Simulation summary

* MnCuF₄ [#65]: RPBE computed E_gap 0.00 eV
* W2Ta [Fmmm]: rev-vdW-DF2 computed E_gap 0.00 eV
* ordered Hg₀.₂₅Zn₀.₇₅S [#156], +3.38% [1-100]/[11-20] shear strain: DFT-PBEsol computed E_gap 0.68 eV
* R-Nb2O5 [C2/m], +0.5% uniaxial strain along [010]: HSE06@PBE computed E_gap 4.06 eV [experimental value: unstrained Nb2O5 (phase not stated): band gap = 3.49 eV]
* MgCo₆Ge₃Si₃ [#187], external pressure of 1.5 GPa: optB88-vdW computed E_gap 0.00 eV
* TiTaCSi [#160]: AM05 computed E_gap 0.00 eV
* PtMoS₂Te₂ [#156]: rVV10 computed E_gap 0.00 eV
* SnW2S3Se3, sheet: DFT-PBEsol computed E_gap 0.00 eV
* cuprite Cu₂O: RPBE computed E_gap 0.47 eV [experimental value: band gap = 2.1 eV (cuprite)]
* VNbO₅ [#6]: GW (G0W0@PBEsol) computed E_gap 2.27 eV
* BaGe [#63], ε_[100] = +1%, uniaxial: PBE+D3(BJ) computed E_gap 0.00 eV
* ZnSn₃O₄ [#107], ε = +2% along [001], all other strain components zero: HSEsol computed E_gap 1.93 eV
* Cs₂Na₂Sb₂O₅ [#8]: HSE06@PBE computed E_gap 3.74 eV
* Ga₃V₃N₈ [#174], ε_[0001] = +3%, uniaxial: DFT-PBEsol computed E_gap 0.24 eV
* theta-CuGa2 [P4/mmm], +0.5% uniaxial strain along [110]: DFT-PBE computed E_gap 0.00 eV
* ordered WSe₁.₇₅Te₀.₂₅ [#156]: LDA (VWN) computed E_gap 0.64 eV